We ran DFT (r2SCAN) on orthorhombic Pca2₁ HfO2 (+1% biaxial strain relative to the polar phase's (111) plane, lowest-energy orientation for this phase) (remark: not checked against measurements) and found that its computed Eg is 4.95 eV.